Simulation summary

crystal, case, method, remark, mean ICOHP for F-Hf pairs where the added F binds to 1 Hf [eV], "mean BO(F–Hf) by ICOBI, added F bonded to 1 Hf"
"hydroxylated monoclinic HfO2(-111) with 2.3 terminal and 2.3 bridging OH per nm², after adsorption of 3.1 HF per nm²", lateral cell area of 1.31 nm², r2SCAN+rVV10, from a provisional projection, -5.22, 0.57